First-principles data

Crystal; Space group; Functional; E_coh per atom [eV per atom]
orthorhombic CaO2; No. 71; AFQMC; 4.593
tetragonal Al2CTe; No. 122; AFQMC; 4.559
monoclinic KO2Cl; No. 15; AFQMC; 2.656
trigonal Ag2SrS2; No. 164; AFQMC; 3.689